Calculated properties

- rhombohedral K2LiAlF6: PET-MAD corrected by r2SCAN, by classical dynamics (remark: an upper limit) log10 of F's tracer diffusion coefficient (or its upper limit) at 800 K in the perfect crystal, in dynamics under a potential corrected by DFT -8.38 cm²/s, log ionic conductivity of F (or its upper limit) at 800 K in the perfect crystal -3.36 log₁₀ of S/cm
- monoclinic potassium hafnium fluoride in C2/c: PET-MAD corrected by r2SCAN, by classical dynamics (remark: an upper limit) log10 of F's tracer diffusion coefficient (or its upper limit) at 800 K in the perfect crystal, in dynamics under a potential corrected by DFT -7.86 cm²/s, log ionic conductivity of F (or its upper limit) at 800 K in the perfect crystal -2.86 log₁₀ of S/cm